Simulation summary

HSE06 predicts that Cl_i in AcCl3 (actinium chloride) (space group P63/m) has a donor level (0/+) above E_v of 1.94 eV, a donor level (0/+) below E_c of 4.43 eV, an acceptor level (-/0) above E_v of 3.02 eV and an acceptor level (-/0) below E_c of 3.35 eV.
HSE06 predicts that Ba_Mo in 2H-MoS2 (remark: further charges may be stable) has an acceptor level (-/0) above E_v of 0.29 eV, an acceptor level (-/0) below E_c of 1.16 eV, a double acceptor level (2-/-) above E_v of 1.23 eV and a double acceptor level (2-/-) below E_c of 0.22 eV.
HSE06 predicts that F_S in K2ZnSb(SH)S3 (space group P-1) (on the 2i (0.22, 0.61, 0.95) site) has a transition level (-/+) above E_v of 2.20 eV and a transition level (-/+) below E_c of 1.49 eV.
HSE06 predicts that Ba_Y in BaYCuTe3 (barium yttrium copper telluride) (space group Cmcm) has an acceptor level (-/0) above E_v of 0.02 eV and an acceptor level (-/0) below E_c of 1.14 eV.
DD-RSH-CAM gives C on O's site in B-type Sc2O3 (space group C2/m) (site 2a at 0 0 0) (remark: further charges may be stable) a transition level (2+/4+) above E_v of 2.75 eV, a transition level (2+/4+) below E_c of 3.68 eV, a double donor level (+/2+) above E_v of 3.40 eV, a double donor level (+/2+) below E_c of 3.02 eV, a transition level (-/+) above E_v of 3.48 eV and a transition level (-/+) below E_c of 2.95 eV.
HSE06 gives H_i in AgCd2GaSe4 (silver cadmium gallium selenide) (space group I-42m) a donor level (0/+) above E_v of 1.43 eV and a donor level (0/+) below E_c of 0.01 eV.
HSE06 gives O_F in YOF (space group P21/c) an acceptor level (-/0) above E_v of 1.41 eV and an acceptor level (-/0) below E_c of 5.25 eV.
HSE06 predicts that Cl_O in Er2Ge2O7 (space group P41212) (at (0.06, 0.66, 0.18) on the 8b Wyckoff position) (remark: 4f levels left out) has a transition level (-/+) above E_v of 4.32 eV and a transition level (-/+) below E_c of 1.45 eV.